B<sub>2</sub>NiRu<sub>2</sub>Zr [Cmmm, #65] | DFT-r2SCAN | total magnetic moment per atom: 0.00 μB per atom
Cs2In3Br9 [P321] | DFT-HSE06 | calculated bandgap: 1.87 eV
CuSiTb [P6<sub>3</sub>/mmc, #194] | DFT-PBEsol | formation energy: -0.71 eV per atom
CaO<sub>5</sub>V<sub>2</sub> [Pmmn, #59] | r2SCAN+U | average volume per atom: 12.5 A^3/atom
TlOCl [Pmmn] | DFT-HSE06 | calculated bandgap: 1.69 eV
AlPd<sub>2</sub>Sr<sub>2</sub> [Fdd2, #43] | DFT-r2SCAN | total magnetic moment per atom: 0.00 μB per atom
Cu<sub>2</sub>Si<sub>2</sub>Y [P4/nmm, #129] | DFT-r2SCAN | formation energy: -0.56 eV per atom
Tl4BaSBr4 [I4/mmm] | DFT-r2SCAN | total magnetic moment per atom: 0.00 μB per atom
lanthanum titanium trioxide [R-3c, #167] | DFT-r2SCAN | magnetic energy difference ΔE = E<sub>other</sub> − E<sub>FM</sub> (lowest-energy other order): 7 meV per magnetic atom
CaGeIrO<sub>6</sub> [P312, #149] | DFT-r2SCAN | average volume per atom: 12.3 A^3/atom
H<sub>4</sub>N<sub>2</sub>Na<sub>4</sub> [P1, #1] | DFT-r2SCAN | average volume per atom: 12.8 A^3/atom
Al<sub>2</sub>CrGaO<sub>6</sub> [R3, #146] | r2SCAN+U | formation energy: -2.82 eV per atom
RbSnBr3 [Pna21] | r2SCAN+rVV10 | average volume per atom: 35.9 A^3/atom
Ag5Pb2O6 [Cm] | DFT-r2SCAN | crystal density: 7.97 g/cm3 | cohesive energy of the solid: 3.30 eV per atom | density of states at the Fermi energy: 0.084 per eV per atom
AlBCo<sub>2</sub> [Fm-3m, #225] | DFT-r2SCAN | formation energy: -0.05 eV per atom
Ba<sub>3</sub>Mo<sub>2</sub>O<sub>18</sub>P<sub>4</sub> [P-1, #2] | r2SCAN+U | formation energy: -2.76 eV per atom